Simulation summary

Task: estimate the ωB97M-V//ωB97X-D3(BJ) result for gaseous MoCp2Cl (name: chlorobis(cyclopentadienyl)molybdenum) (remark: not checked against measurements).
Answer: VEA 0.65 eV, AEA 1.04 eV and vertical detachment energy of the anion 1.35 eV

Q: What does scalar-relativistic LDA give for an isolated pair of neutral Hf and W atoms (lowest electronic state found, spin-unrestricted) (remark: unlike r2SCAN's)?
A: The number of unpaired electrons (nα − nβ) at r = 1.6 Å is 0.00 and the number of unpaired electrons (nα − nβ) at r = 2.2 Å is 2.

Q: What does hybrid DFT (HSE06) give for a substitutional Sb impurity at the Al site (Sb_Al) in zinc blende AlP?
A: The maximum stable charge state is 2 e and the lowest stable charge state is 0.00 e.

Task: estimate the r²SCAN+rVV10 result for SiHCl₃ adsorbed on the clean anatase TiO₂(101) surface (coverage 0.86 per nm², reacted: split into SiHCl2 (on O and Ti) and Cl (on Ti), 1 Si-Cl bond opened) (remark: not checked against measurements; other products may be lower).
Answer: ΔE_ads, reactive, from the gas phase (exothermic < 0) -1.78 eV

Q: What does r²SCAN+rVV10 give for tricarbonyl(trimethylenemethane)ruthenium adsorbed on a full inhibitor layer of pyridine (bound by pyridine → C5H4N* + ½ H2; 4.6 per nm²) on Mo(110) (clean surface) (surface cell area 1.54 nm²)?
A: The minimum C(molecule)–H(inhibitor) distance is 2.58 Å, the z(Ru, precursor) − z(top heavy atom, undisturbed layer) is 3.1 Å and the net Bader charge of the adsorbed molecule is -0.01 e.

Task: estimate the r²SCAN+rVV10 result for polar orthorhombic ZrO₂ (space group 29) with cation-site Y at 6.25% and compensating O vacancies on 1.56% of the O sublattice (film orientation (111), +2% biaxial strain, single quasi-random Zr₃₀Y₂O₆₃ supercell, lowest unconstrained path located for switching 32 formula units).
Answer: transition-state cell volume normalised by the number of cation sites 34.86 Å^3 and calculated Eg (at the transition state) 3.97 eV

Task: estimate the ωB97M-V//r²SCAN+rVV10 result for the ligand transfer F* + GaCl3 → Cl* + GaFCl2, which hands Cl to a top Ga atom (originally bonded to 3 F and 2 O) on fluorinated β-Ga2O3(010), with 11.6 F per nm² (1.37 nm² cell) (remark: not checked against measurements; the ligand ends on another atom; the surface is metastable, as it has a lower form).
Answer: reaction energy at infinite separation of both reactants and products -0.01 eV and E_des(product) 1.48 eV

Q: What does harmonic transition-state theory on r²SCAN+rVV10//rev-vdW-DF2 give for the reaction cyclo[CH2CH2CH2CH2CH2CH2]* → cyclo[CH2CH2CH2CH2CH2CH]* + H* on Ru/Si-terminated CsCl-type RuSi(110) (remark: the same calculation in rev-vdW-DF2 missed its lab check on barriers)?
A: The log10(kf/s⁻¹) at 200 °C is 1.7, the log10(kf/s⁻¹) at 300 °C is 3.6, the log10(kf/s⁻¹) at 400 °C is 4.9, the log10 of the backward rate constant in site⁻¹ s⁻¹ at 300 °C and unit coverages is 8.2 and the log10 γ at 300 °C, γ = reaction probability per gas-surface collision is -6.4.

Task: estimate the DFT-PBEsol result for interstitial O at the metastable form of the coincidence interface of Al-terminated θ-CuAl2(001) with Ta-terminated WC-type TaN(0001) (1 solute per 1.08 nm², 3:15 surface unit cell match, twist angle 15°, TaN strain 0.1% and -3.7%) (remark: the same calculation in r2SCAN missed its lab check; an idealized interface, with no sites tried inside the TaN; the clean interface may be only metastable; the conductor would break within itself first; the fracture surfaces are metastable).
Answer: Rice-Wang strengthening energy per solute atom (positive = strengthening, negative = embrittling), solute remaining on the TaN surface -1.27 eV

Q: What does CCSD(T)//ωB97X-D3(BJ) give for gaseous AlMe3 (name: trimethylaluminium (TMA))?
A: The IE_v is 9.93 eV and the adiabatic IE is 8.98 eV.

Q: What does ωB97M-V/SMD//B3LYP-D4 with no outer waters give for the solution-phase exchange [Ge(OH)₅]⁻ + C₃H₄O₄ ⇄ [Ge(C₃H₂O₄)(OH)₃(H₂O)]⁻ + H₂O (solvent: water) (ligand, in any protonation state: malonate) (remark: not checked against measurements, and ωB97M-V/SMD's mean absolute error on binding constants is 8.1 log units)?
A: The log Keq at 25 °C is 5.8 and the ΔG°_rxn(25 °C) is -33.3 kJ mol⁻¹.

Q: What does r²SCAN+rVV10 give for AlN with 8.33% cation-site Sc doping in the layered-hexagonal (h-BN-type) phase, layers held planar (pinned to the wurtzite polymorph's (0001) surface mesh, biaxial in-plane strain of +3%, cation disorder from a single Al₄₄Sc₄N₄₈ SQS)?
A: The cell volume normalized per cation site is 19.39 Å^3, the lattice parameter ratio c/a is 1.321 and the in-plane film stress, averaged over the two in-plane directions (tensile > 0) is -13.7 GPa.

Q: What does HSE06-D3(BJ)//r²SCAN+rVV10 give for the etch step (*O)3Si(OH) + HF(g) → (*O)3SiF + H2O(g) (HF replacing OH, with a neighbouring group of the surface as the proton's relay) on amorphous SiO₂ surface with an OH density of 4.1 nm⁻² (Si site, starting Si-O bonds (Å): 1.59, 1.61, 1.64, 1.65, cell 1.45 nm²) (remark: r2SCAN+rVV10 missed its lab check on barriers; one patch of a glass that a learned potential made; one site of one small amorphous model; the surface is metastable, as it has a lower form)?
A: The ΔE‡ relative to the adsorbed state is 0.86 eV, the ETS − E_separated reactants is 0.12 eV and the Ea,rev (from an intermediate) is 0.49 eV.

Task: estimate the r²SCAN on r²SCAN+rVV10 geometries result for a surface O atom (bonded to 2 Si; 1.4 Å below the adsorbate-free surface's top heavy atom) beside reacted H2O2 (split into 2 × OH (on Si)) on (OH + H)/Si(100)-(2×1) (one pair per dimer, all OH on one side of the row) (areal coverage of 0.85 per square nanometer) (remark: other products may be lower).
Answer: ground-state Bader charge of O -1.63 e and QTAIM charge of O in the presence of the core hole, including the hole's charge -0.96 e

Q: What does r²SCAN+rVV10 give for a 5-layer stack of MoS2 in AbA CaC AcA BaB AbA stacking (sites lettered from the bottom, anions in capitals)?
A: The perpendicular separation of neighbouring atomic planes across the gap between layers 1 and 2 from the bottom is 3.099 Å, the perpendicular separation of neighbouring atomic planes across the gap between layers 2 and 3 from the bottom is 3.110 Å, the perpendicular separation of neighbouring atomic planes across the gap between layers 3 and 4 from the bottom is 3.089 Å and the perpendicular separation of neighbouring atomic planes across the gap between layers 4 and 5 from the bottom is 3.119 Å.

Task: estimate the rev-vdW-DF2//r²SCAN+rVV10 result for the reaction [C6H6N]* + MoCl5 → Cl* + [C6H6N]MoCl4* at a full inhibitor layer of aniline (bound by aniline + OH* → C6H6N* + H2O; 2.3 per nm²) on hydroxylated monoclinic ZrO₂ (1̄11) surface with a bridging OH density of 4.5 nm⁻² (surface cell area 1.33 nm²) (remark: not checked against measurements; from a constrained structure, not a true saddle).
Answer: energy of the transition state with respect to the separated reactants -0.97 eV and ΔE‡ (from the adsorbed state) 0.53 eV